Calculated properties

cubic cadmium telluride [F-43m, cubic], sodium on the cadmium site at the undissociated screw dislocation, Burgers vector 1/2⟨110⟩, line along ⟨110⟩, core structure: shuffle set, in the middle of a six-membered ring, one defect per 18.5 Å of line
functional: HSE06 on r2SCAN geometries
remark: the same calculation in r2SCAN missed its lab check in Si
binding energy to the dislocation (positive if they attract, Fermi level 0.12 eV above the valence band): 1.49 eV
binding energy to the dislocation (positive if they attract, Fermi level 1.41 eV above the valence band): 0.60 eV

ordered Hf0.5Zr0.5O2 [Pc, monoclinic], F-F pair (F_{O}–F_{O}), polar orthorhombic phase, Hf and Zr in alternate (001) planes, charge +1, spin 1/2, on the O site with 1 Hf and 2 Zr at a mean 2.11 Å and the O site with 2 Hf and 1 Zr at a mean 2.11 Å, about C1 symmetry, nucleus: F with 2 Hf at 2.14 to 2.28 Å and 1 Zr at 2.33 Å, part of the defect, 2.33 Å from the atom with the most spin
functional: PBEsol on HSE06 geometries
remark: this charge is never the stable one; in a test radical the isotropic part was over 25% off the all-electron value
isotropic ¹⁹F hyperfine coupling a: 8.39 MHz
axial ¹⁹F hyperfine coupling b (A∥ = a + 2b): 2.05 MHz

monoclinic ZrO2(-111), bare, reaction TiCl4 → TiCl3* + Cl* (dissociative adsorption), 1.33 nm² cell
functional: transition-state theory on HSE06-D3(BJ)//r2SCAN+rVV10
remark: r2SCAN+rVV10 missed its lab check on barriers
log10 of the rate constant of crossing the barrier in s⁻¹ (from the adsorbed state, 100 °C): 8.5
log10 of the rate constant of crossing the barrier in s⁻¹ (from the adsorbed state, 200 °C): 9.3
log10 of the rate constant of crossing the barrier in s⁻¹ (from the adsorbed state, 300 °C): 9.8
log10 of the rate constant of crossing the barrier in s⁻¹ (from the adsorbed state, 400 °C): 10.2

gallium arsenide, vacancy-Ga pair (v_{As}–Ga_{As}), net spin 1 μB at charge 0 and 0 μB at charge -1, in a metastable form at charge -1
functional: HISS + one-dimensional multiphonon theory with HSE06 coupling
remark: from an extrapolated curve; other routes probably dominate; such values missed their lab check badly, and real capture can be far faster
direct multiphonon capture cross-section at 300 K (hole capture at charge -1): 1.7e-16 cm²

hexagonal hafnium diboride [P6/mmm, hexagonal], N interstitial, under 1 bar of N2, if no compound forms
functional: r2SCAN
remark: not checked against measurements
log10 of the solubility in N atoms per host atom (100 °C): -54.4
log10 of the solubility in N atoms per host atom (400 °C): -32.0
log10 of the solubility in N atoms per host atom (800 °C): -21.6

AlN [P63mc], ordered alloy with B on 1 of 4 Al sites, wurtzite structure, neutral Al3BN4 cell of symmetry Cm, B fills whole (0001) planes, in tension along [0001], other stresses relaxed
functional: HSE06 on r2SCAN geometries
remark: the cell distorts with no load, and only one orientation of that was followed; B has broken a bond, so the cell is no longer wurtzite; on a coarse k-mesh that may miss the band edges
band gap (from the highest filled to the lowest empty level, so zero if the guest adds carriers, at r2SCAN's highest stress): 2.13 eV

fluorinated monoclinic HfO2(001) with 7.6 × 10¹⁴ bridging F atoms/cm², C atom (bonded to H and 2 O) of intact adsorbed HCOOH, coverage 0.95 per nm²
functional: PBEsol ΔSCF on r2SCAN+rVV10 geometries
remark: its lab check passed, but had no case like this; one of several forms of this termination; the surface is metastable, as it has a lower form; less sure, as electrons probably drifted into a level that the hole pulls down
core-level C 1s binding energy (from the vacuum level of the adsorbate-free surface, calibrated to one measured line): 295.04 eV

amorphous Ga-Zn-O with Ga:Zn = 1:2, Zn atom (bonded to 4 O at 1.92 to 2.00 Å), defect-free, quenched sample 5
functional: r2SCAN
remark: such values missed their lab check; a learned potential made the glass
quadrupole coupling C_Q of ⁶⁷Zn: -13.8 MHz
field-gradient asymmetry η: 0.80

amorphous In-Zn-O with In:Zn = 2:1, Zn atom (bonded to 5 O at 2.02 to 2.12 Å), defect-free, quenched sample 7
functional: HSE06 on r2SCAN geometries
remark: such values missed their lab check; a learned potential made the glass
quadrupole coupling C_Q of ⁶⁷Zn: 18.4 MHz

H diffusion along the Σ5 (210)[001] symmetric tilt grain boundary in fcc Ir
functional: PBEsol
remark: the same calculation in r2SCAN missed its lab check
migration barrier of the interstitial H (along [001]): 0.52 eV
migration barrier of the interstitial H (along [1-20]): 0.60 eV

amorphous In-Ga-Zn oxide (In:Ga:Zn = 2:1:1), O atom (bonded to 1 In and 2 Ga; 2.98 Å from the defect) at an O vacancy holding one H (charge +1; as H on metal; the missing O was bonded to 1 In and 2 Ga; nearest metals Ga at 1.7 Å, Ga at 2.2 Å, In at 2.3 Å, In at 3.0 Å and Zn at 3.4 Å)
functional: r2SCAN
remark: such values missed their lab check; a learned potential made the glass
quadrupole coupling C_Q of ¹⁷O: -4.63 MHz
field-gradient asymmetry η: 0.34

transition state for diffusion of H into the Mo/Si-terminated tetragonal MoSi2(110) surface, 1.9 H atoms/nm², between its most stable site up to 2.15 Å deep and that 2.15 to 4.3 Å deep
functional: rev-vdW-DF2
largest displacement of a host atom: 0.20 Å
strain energy of the host lattice: 0.45 eV

W(110) whose terrace holds 0.9 Cl atoms per nm², etch step *WCl2 + *Cl → WCl3(g) (the W is an adatom, and takes Cl from the terrace), 1.13 nm² cell
functional: RPBE//r2SCAN+rVV10
remark: not checked against measurements; the open-shell product is less sure
reaction energy (to the separated products): 4.82 eV
desorption energy of the gaseous product: 4.19 eV

wurtzite GaN co-doped with Mg (16.7% of cation sites) and Ti (16.7% of cation sites), (0001) film at +2% biaxial strain, one quasi-random Ga32Mg8Ti8N48 cell
functional: PBEsol
remark: not checked against measurements
electromechanical coupling kt²: 8.3 %

otherwise H-covered diamond(001)-2×1, reaction NH2* → NH2(g) (desorption of a radical) at a surface C atom, a neighbouring C bears H, 1.01 nm² cell
functional: rev-vdW-DF2//r2SCAN+rVV10
remark: not checked against measurements
desorption energy: 4.15 eV

bixbyite In2O3 [Ia-3], Ga on In's site next to N on O's site, charge +2, spin 1/2, on the In site with 6 O at a mean 2.19 Å, about C1 symmetry, nucleus: O with 1 N at 1.36 Å and 2 In at 2.26 to 2.34 Å, 1.36 Å from the atom with the most spin
functional: r2SCAN on HSE06 geometries
remark: in a test radical the isotropic part was over 25% off the all-electron value
isotropic ¹⁷O hyperfine coupling a: -37.0 MHz
axial ¹⁷O hyperfine coupling b (A∥ = a + 2b): -37.5 MHz